Simulation summary

formula; case; functional; remark; result
a parallel bilayer of H-WTe2 on PtS2 sliding from AbC AbA to AbC BcB stacking; sites lettered from the bottom, anions in capitals, strained to a common lattice; LDA; "not checked against measurements; the LDA lacks long-range dispersion"; interlayer binding energy (in AbC BcB stacking) 14.48 meV/Å²
5-layer stack of BN in Ab Ca Ac Ca Ac stacking; sites labeled bottom to top, uppercase for anions and lowercase for cations; rev-vdW-DF2; "not checked against measurements; this method probably binds layers somewhat too strongly"; binding energy per interface between layers 21.22 meV Å⁻²
5L WSe2 (AbA BaB AcA CbC BcB); sites labeled bottom to top, uppercase for anions and lowercase for cations; rev-vdW-DF2; "not checked against measurements; sensitive to the choice of valence shells"; binding energy per interface between layers 22.80 meV Å⁻²
3-layer stack of α-In2Se3 (fourfold side down) in AbBcA BcCaB CaAbC stacking; sites labeled bottom to top, uppercase for anions and lowercase for cations; optB86b-vdW; "not checked against measurements; rough, as the gap is nearly or fully closed; sensitive to the choice of valence shells"; binding energy per interface between layers 21.03 meV Å⁻²
R-type (parallel) bilayer GaS sliding from the AbbA BccB state to the AbbA CaaC state; -2% in-plane biaxial strain, sites labeled bottom to top, uppercase for anions and lowercase for cations; LDA; "not checked against measurements; the LDA lacks long-range dispersion"; energy per unit area required to separate the layers 8.29 meV Å⁻²
bilayer of α-In2Se3-type Ga2Te3 (fourfold side up) on α-In2Se3-type Ga2Te3 (fourfold side down) sliding from AbBcA BcAaB to AbBcA CaBbC stacking; sites labeled bottom to top, uppercase for anions and lowercase for cations; LDA; "not checked against measurements; rough, as the gap is nearly or fully closed; a layer's own planes slip at some shifts, so it may keep its form only by symmetry; the LDA lacks long-range dispersion"; interlayer binding energy (in AbBcA BcAaB stacking) 16.58 meV/Å²
bilayer of GaSe-type Ga2SSe (Se-Ga-Ga-S from the bottom) on GaSe sliding from AbbA BaaB to AbbA CbbC stacking; bottom-up stacking notation, uppercase anions, strained into a commensurate 1×1 cell; r2SCAN+rVV10; not checked against measurements; "interlayer binding energy (in AbbA BaaB stacking) 15.04 meV/Å²; sliding barrier out of AbbA BaaB stacking 14.42 meV per unit cell; sliding barrier per area (out of AbbA BaaB stacking) 1.212 meV/Å²; activation energy for sliding out of the AbbA CbbC stacking 10.74 meV per unit cell"
parallel bilayer of MoSi2N4 sliding from AbBcBbA BcCaCcB to AbBcBbA CaAbAaC stacking; +4% in-plane biaxial strain, sites labeled bottom to top, uppercase for anions and lowercase for cations; LDA; "not checked against measurements; the LDA lacks long-range dispersion"; energy per unit area required to separate the layers 10.43 meV Å⁻²
heterobilayer with MoS2 on top of polar CuInP2Se6; 2×2/1×1 interface, polar sheet strained to commensurability, its P toward MoS2, Cu-side contact; rev-vdW-DF2; "not checked against measurements; sensitive to the choice of valence shells"; "energy per unit area required to separate the layers 19.29 meV Å⁻²; interlayer spacing d (between the facing atomic planes) 3.280 Å"
bilayer of H-WSeTe (Se-W-Te from the bottom) sliding from AbA BcB to AbA CaC stacking; sites labeled bottom to top, uppercase for anions and lowercase for cations; rev-vdW-DF2; "not checked against measurements; sensitive to the choice of valence shells"; "interlayer binding energy (in AbA BcB stacking) 23.24 meV/Å²; ΔE_slide out of the AbA BcB stacking configuration 22.92 meV per unit cell; sliding barrier per area (out of AbA BcB stacking) 2.271 meV/Å²; sliding energy barrier from AbA CaC stacking 14.30 meV per unit cell; peak interlayer shear stress (out of AbA BcB stacking) 556 MPa"
SnSSe (Se-Sn-S from the bottom) on ZrSe2 bilayer sliding from AbC AbC to AbC BcA stacking; bottom-up stacking notation, uppercase anions, strained into a commensurate 1×1 cell; rev-vdW-DF2; "not checked against measurements; sensitive to the choice of valence shells"; "interlayer binding energy for AbC AbC stacking 19.58 meV Å⁻²; barrier for layer sliding away from the AbC AbC registry 27.20 meV per unit cell; area-normalised sliding barrier from the AbC AbC stacking 2.218 meV Å⁻²; barrier for layer sliding away from the AbC BcA registry 6.40 meV per unit cell; peak interlayer shear stress out of AbC AbC stacking 423 MPa"
2D heterojunction of monolayer MoS2 and polar α-In2Se3-structured monolayer Ga2S3; √3×√3 polar layer rotated 30° and strained to the 2×2 MoS2 lattice, octahedrally coordinated side toward the overlayer, polarization away from it; rev-vdW-DF2; "not checked against measurements; this method probably binds layers somewhat too strongly"; energy per unit area required to separate the layers 16.00 meV Å⁻²
bilayer of GaSe-type GaInTe2 (Te-Ga-In-Te from the bottom) on GaSe-type GaInTe2 (Te-In-Ga-Te from the bottom) sliding from AbbA BaaB to AbbA CbbC stacking; sites labeled bottom to top, uppercase for anions and lowercase for cations; optB86b-vdW; "not checked against measurements; sensitive to the choice of valence shells"; "interlayer binding energy (in AbbA CbbC stacking) 18.79 meV/Å²; activation energy for sliding out of the AbbA CbbC stacking 32.03 meV per unit cell; sliding barrier per area (out of AbbA CbbC stacking) 2.104 meV/Å²; sliding barrier out of AbbA BaaB stacking 18.52 meV per unit cell; peak interlayer shear stress (out of AbbA CbbC stacking) 433 MPa"
7-layer MoS2 with AbA BcB CaC AbA BcB CaC AbA stacking; sites labeled bottom to top, uppercase for anions and lowercase for cations; rev-vdW-DF2; "not checked against measurements; this method probably binds layers somewhat too strongly"; binding energy per interface between layers 22.67 meV Å⁻²
bilayer of GaSe-type GaInS2 (S-Ga-In-S from the bottom) on GaSe sliding from AbbA BaaB to AbbA CbbC stacking; bottom-up stacking notation, uppercase anions, strained into a commensurate 1×1 cell; r2SCAN+rVV10; not checked against measurements; "interlayer binding energy (in AbbA BaaB stacking) 14.92 meV/Å²; sliding barrier out of AbbA BaaB stacking 15.34 meV per unit cell; sliding barrier per area (out of AbbA BaaB stacking) 1.273 meV/Å²; activation energy for sliding out of the AbbA CbbC stacking 14.02 meV per unit cell"
PtSSe (S-Pt-Se from the bottom) on ZrS2 bilayer sliding from AbC AbC to AbC BcA stacking; bottom-up stacking notation, uppercase anions, strained into a commensurate 1×1 cell; optB86b-vdW; "not checked against measurements; sensitive to the choice of valence shells"; "interlayer binding energy for AbC AbC stacking 23.77 meV Å⁻²; barrier for layer sliding away from the AbC AbC registry 39.84 meV per unit cell; area-normalised sliding barrier from the AbC AbC stacking 3.473 meV Å⁻²; barrier for layer sliding away from the AbC BcA registry 5.47 meV per unit cell; peak interlayer shear stress out of AbC AbC stacking 699 MPa"
6-layer WS2 with AbA BcB CaC AbA CaC AbA stacking; sites labeled bottom to top, uppercase for anions and lowercase for cations; optB86b-vdW; "not checked against measurements; this method probably binds layers somewhat too strongly"; binding energy per interface between layers 25.14 meV Å⁻²
PtSe2-supported ZrSSe layer (Se-Zr-S bottom to top) under the AbC AcB → AbC BaC sliding transition; bottom-up stacking notation, uppercase anions, strained into a commensurate 1×1 cell; optB86b-vdW; "not checked against measurements; sensitive to the choice of valence shells"; "areal interlayer binding energy of the AbC BaC stacked bilayer 22.97 meV Å⁻²; ΔE_slide out of the AbC BaC stacking configuration 26.49 meV per unit cell; area-normalised sliding barrier from the AbC BaC stacking 2.223 meV Å⁻²; ΔE_slide out of the AbC AcB stacking configuration 9.88 meV per unit cell; maximum interlayer shear stress for sliding out of AbC BaC stacking 451 MPa"
a parallel bilayer of SnS2 on GaS sliding from AbbA BcA to AbbA CaB stacking; sites lettered from the bottom, anions in capitals, strained to a common lattice; optB86b-vdW; "not checked against measurements; this method probably binds layers somewhat too strongly"; "interlayer binding energy (in AbbA BcA stacking) 19.39 meV/Å²; sliding barrier out of AbbA BcA stacking 15.77 meV per unit cell; sliding barrier per area (out of AbbA BcA stacking) 1.384 meV/Å²; sliding activation energy out of AbbA CaB stacking 12.73 meV per unit cell"
bilayer of GaSe-type Ga2SSe (S-Ga-Ga-Se from the bottom) sliding from AbbA BccB to AbbA CaaC stacking; sites labeled bottom to top, uppercase for anions and lowercase for cations; optB86b-vdW; "not checked against measurements; sensitive to the choice of valence shells"; "interlayer binding energy (in AbbA BccB stacking) 18.96 meV/Å²; sliding barrier (out of AbbA BccB stacking) 15.60 meV per unit cell; sliding barrier per area (out of AbbA BccB stacking) 1.328 meV/Å²; sliding barrier (out of AbbA CaaC stacking) 12.37 meV per unit cell; peak interlayer shear stress (out of AbbA BccB stacking) 307 MPa"
an antiparallel bilayer of CdBr2 sliding from AbC AcB to AbC BaC stacking; sites lettered from the bottom, anions in capitals; rev-vdW-DF2; "not checked against measurements; sensitive to the choice of valence shells"; "energy per unit area required to separate the layers 12.32 meV Å⁻²; E_barrier for interlayer sliding 13.50 meV per unit cell; sliding barrier per area ΔE/A 0.984 meV Å⁻²; interlayer shear strength 215 MPa"
a bilayer of PtSSe (S-Pt-Se from the bottom) on PtS2 sliding from AbC AbC to AbC BcA stacking; sites lettered from the bottom, anions in capitals, strained to a common lattice; rev-vdW-DF2; "not checked against measurements; sensitive to the choice of valence shells"; "interlayer binding energy for AbC AbC stacking 24.49 meV Å⁻²; barrier for layer sliding away from the AbC AbC registry 72.03 meV per unit cell; area-normalised sliding barrier from the AbC AbC stacking 6.472 meV Å⁻²; barrier for layer sliding away from the AbC BcA registry 6.25 meV per unit cell; peak interlayer shear stress out of AbC AbC stacking 1480 MPa"
parallel bilayer of boron phosphide sliding from Ab Bc to Ab Ca stacking; sites labeled bottom to top, uppercase for anions and lowercase for cations; optB86b-vdW; "not checked against measurements; this method probably binds layers somewhat too strongly"; "energy per unit area required to separate the layers 22.15 meV Å⁻²; E_barrier for interlayer sliding 10.70 meV per unit cell; sliding barrier per area ΔE/A 1.198 meV Å⁻²"
a bilayer of GaSe-type GaInS2 (S-In-Ga-S from the bottom) on GaSe-type GaInS2 (S-Ga-In-S from the bottom) sliding from AbbA BccB to AbbA CaaC stacking; sites lettered from the bottom, anions in capitals; LDA; "not checked against measurements; the LDA lacks long-range dispersion"; energy per unit area required to separate the layers 9.03 meV Å⁻²
parallel bilayer of CdI2-type ZnBr2 on SnSe2 sliding from AbC AbC to AbC BcA stacking; bottom-up stacking notation, uppercase anions, strained into a commensurate 1×1 cell; rev-vdW-DF2; "not checked against measurements; sensitive to the choice of valence shells"; "interlayer binding energy for AbC AbC stacking 14.79 meV Å⁻²; barrier for layer sliding away from the AbC AbC registry 17.36 meV per unit cell; area-normalised sliding barrier from the AbC AbC stacking 1.389 meV Å⁻²; barrier for layer sliding away from the AbC BcA registry 8.59 meV per unit cell; peak interlayer shear stress out of AbC AbC stacking 285 MPa"
bilayer of α-In2Se3-type In2Te3 (fourfold side down) sliding from AbBcA BcCaB to AbBcA CaAbC stacking; sites labeled bottom to top, uppercase for anions and lowercase for cations; rev-vdW-DF2; "not checked against measurements; rough, as the gap is nearly or fully closed; a layer's own planes slip at some shifts, so it may keep its form only by symmetry; sensitive to the choice of valence shells"; "interlayer binding energy (in AbBcA BcCaB stacking) 18.04 meV/Å²; peak interlayer shear stress (out of AbBcA BcCaB stacking) 490 MPa"
8-layer stack of H-MoTe2 in AbA BcB CaC AbA BcB CaC AbA BcB stacking; sites labeled bottom to top, uppercase for anions and lowercase for cations; rev-vdW-DF2; "not checked against measurements; sensitive to the choice of valence shells"; binding energy per interface between layers 22.88 meV Å⁻²
bilayer of PtSSe (S-Pt-Se from the bottom) sliding from AbC AbC to AbC BcA stacking; sites labeled bottom to top, uppercase for anions and lowercase for cations; LDA; "not checked against measurements; the LDA lacks long-range dispersion"; interlayer binding energy for AbC AbC stacking 20.99 meV Å⁻²
AbbA–CaaC–AbbA–BccB-stacked 4L GaSe; sites labeled bottom to top, uppercase for anions and lowercase for cations; LDA; "not checked against measurements; the LDA lacks long-range dispersion"; binding energy per interface between layers 8.88 meV Å⁻²